First-principles data

1. Ca2CrVO6 [P21/c]: r2SCAN+U volume 10.6 Å³/atom
2. Ir2Si [Fm-3m]: linear response in r2SCAN electron-phonon coupling λ 0.53
3. Hf7Sn3O20 [P2/c]: MPB, on r2SCAN with the gap of HSE06 shortest wavelength at which a waveguide's dispersion is anomalous 533 nm
4. scheelite-type PbWO4: r2SCAN+U shear modulus 26 GPa, Young's modulus 71 GPa
5. Cu4TiSe4 [R3m], temperature: 300: Boltzmann equation in PET-MAD, on a structure that the potential relaxed and DFT didn't mean lattice thermal conductivity at 300 K by the Boltzmann equation in a learned potential 1.49 W/(m K), lattice thermal conductivity in its best direction at 300 K by the Boltzmann equation in a learned potential 1.66 W/(m K), lattice thermal conductivity in its worst direction at 300 K by the Boltzmann equation in a learned potential 1.17 W/(m K), ratio of the best direction's lattice thermal conductivity to the worst's at 300 K by the Boltzmann equation in a learned potential 1.42, mean lattice thermal conductivity with one isotope of each element at 300 K by the Boltzmann equation in a learned potential 1.51 W/(m K), mean width of the phonons, as a share of their frequency, at 300 K by the Boltzmann equation in a learned potential 4.84 %
6. Bi3Po2Te2 [R-3m]: r2SCAN+D4 volume 35.5 Å³/atom
7. Fr2Rb2Se [R-3m]: r2SCAN shear modulus 2 GPa, Young's modulus 5 GPa
8. Zr8Re [C2/m], (310)-oriented surface: r2SCAN surface energy 1.75 J/m2
9. LaIrAs [I41md]: r2SCAN magnetic moment 0.00 μB/atom
10. IrPTe [Pbca]: HSE06 theoretical least direct gap 1.59 eV
11. PbNb2O6 [Pbcn]: r2SCAN density 6.58 g/cm³, energy above competing phases 13 meV/atom, cohesive energy 6.21 eV/atom [observed: PbNb2O6 (changbaiite, R3m): density 6.48 g/cm³]
12. LiInSb4 [F222]: r2SCAN+rVV10 formation energy -0.19 eV/atom
13. ThNiZn12 [Fm-3c]: LDA magnetic moment 0.00 μB/atom
14. Ba2TiMoO6 [Fm-3m]: r2SCAN, from the optical spectrum plasma energy of the free electrons 2.33 eV
15. MnFe [P4/mmm]: r2SCAN bulk modulus 123 GPa
16. V2SiTe4 [P-1]: r2SCAN+rVV10 volume 24.3 Å³/atom
17. Mg2VO3 [P-3m1]: r2SCAN+U theoretical least direct gap 2.69 eV
18. SrCa7Sb8S16F8 [P1]: r2SCAN+rVV10 shear modulus 11 GPa, Young's modulus 30 GPa
19. Bi6PoTe2 [P-3m1]: HSE06, intrinsic part, bands filled at 300 K spin Hall conductivity in HSE06 70 ħ/e S/cm, spin Hall conductivity in HSE06 with the spin along its own flow 273 ħ/e S/cm
20. Zr2Ni2InBi [I-42d], temperature: 300: Boltzmann equation in PET-MAD, on a structure that the potential relaxed and DFT didn't mean lattice thermal conductivity at 300 K by the Boltzmann equation in a learned potential 8.06 W/(m K), lattice thermal conductivity in its best direction at 300 K by the Boltzmann equation in a learned potential 8.67 W/(m K), lattice thermal conductivity in its worst direction at 300 K by the Boltzmann equation in a learned potential 6.85 W/(m K), ratio of the best direction's lattice thermal conductivity to the worst's at 300 K by the Boltzmann equation in a learned potential 1.26, mean lattice thermal conductivity with one isotope of each element at 300 K by the Boltzmann equation in a learned potential 8.16 W/(m K), mean width of the phonons, as a share of their frequency, at 300 K by the Boltzmann equation in a learned potential 0.80 %
21. Cs3KPd2C4 [Cm]: r2SCAN theoretical least direct gap 1.83 eV
22. PbLaCuSe3 [Pnma], temperature: 300: Boltzmann equation in r2SCAN mean width of the phonons, as a share of their frequency, at 300 K by the Boltzmann equation in r2SCAN 15.51 %
23. Nd3Ni2TaO9 [P21/c]: r2SCAN+U shear modulus 75.6 GPa, Young's modulus 197 GPa
24. Pd5SbTe4 [R-3m]: r2SCAN density 8.99 g/cm³, energy above competing phases 70 meV/atom, cohesive energy 3.53 eV/atom, states at Fermi level 0.59 per eV per atom